DFT results

Task: estimate the LDA result for the (110) TiVCoAl surface (F$\bar{4}$3m, no. 216) (thickness t = 4.2 Å).
Answer: magnetization M 0.75 Bohr magnetons per atom

Q: What does SCAN+rVV10 give for FeCo$_3$Ga$_2$ (P4/mmm, no. 123)?
A: The magnetization M is 0.97 Bohr magnetons per atom.

Q: What does PBEsol give for ErMn2Si2 (I4/mmm)?
A: The magnetization M is 1.23 Bohr magnetons per atom.

Task: estimate the MS-B86bl result for CoNi4 (I4/m).
Answer: magnetization M 0.91 Bohr magnetons per atom

Task: estimate the r2SCAN result for Mo$_5$WFe$_2$S$_8$ (P1, no. 1).
Answer: magnetization M 0.50 Bohr magnetons per atom

Q: What does BEEF-vdW give for the (010) surface of LiAg3Ru2O6 (C2/m) (8.9 Å film)?
A: The magnetization M is 0.20 Bohr magnetons per atom.

Task: estimate the WC result for the (110) surface of MnFe3PtNi3 (P4mm) (5.5 Å film).
Answer: magnetization M 1.90 Bohr magnetons per atom

Q: What does PBEsol+SOC give for the (100) surface of Fe3RhPd2 (Cmmm) (3.8 Å film)?
A: The magnetization M is 1.85 Bohr magnetons per atom.

Q: What does r2SCAN give for Pd$_3$Ni (P6$_3$/mmc, no. 194)?
A: The magnetization M is 0.52 Bohr magnetons per atom.

Task: estimate the DD-r²SCANH result for CuAgMnSiS$_4$ (I$\bar{4}$, no. 82).
Answer: magnetization M 0.62 Bohr magnetons per atom

Q: What does HSE12s give for the (001) surface of NaCuF3 (Pnma) (10.7 Å film)?
A: The magnetization M is 0.20 Bohr magnetons per atom.

Task: estimate the PBEsol result for the (110) Fe$_3$Co$_2$Pt$_4$Ni surface (Pmm2, no. 25) (thickness t = 6.4 Å).
Answer: magnetization M 1.47 Bohr magnetons per atom